Simulation summary

At the PET-OMat-S (machine-learned potential) level, CoIrSi4 (R-3m) shows an elastic constant C44 of 62.76 GPa, a ν_VRH of 0.373, a polycrystalline P-wave velocity of 5.698 km/s, a shear sound speed (polycrystalline) of 2.562 km/s and a θ_D from elastic constants of 354.8 K. According to PBEsol, Cu2 Fe1 Pd1 (P4mm, no. 99) has a V/N of 12 Å³/atom.